Simulation summary

Task: estimate the r2SCAN result for MnAu4 (I4/m, No. 87) (remark: without LO-TO splitting).
Answer: top zone-centre optical mode 159 cm-1

Task: estimate the r2SCAN+rVV10 result for RbCdCl3 (Pnma, No. 62).
Answer: u_rms(Rb) along a at 298 K 0.159 Å, rms vibrational amplitude of Rb in the b direction at 298 K 0.141 Å, rms displacement of Rb along c at 298 K 0.148 Å, u_rms(Cd) along a at 298 K 0.148 Å, rms vibrational amplitude of Cd in the b direction at 298 K 0.121 Å and rms displacement of Cd along c at 298 K 0.137 Å

Task: estimate the r2SCAN+rVV10 result for BiAlBr6 (P-1, No. 2).
Answer: mass-specific isochoric heat capacity at 298 K 0.265 kJ/(kg K)

Task: estimate the r2SCAN+U result for LiNiAsO4 (Pnma, No. 62).
Answer: mass-specific isochoric heat capacity at 298 K 0.627 kJ/(kg K)